Calculated properties

r2SCAN+U+rVV10 predicts that NbFeI6 (space group C2) has a highest magnetic moment on any atom of 3.59 μ_B, a J_s of 0.12 T and an energy by which FM order is favored over the best competing order of -3.9 meV per magnetic atom.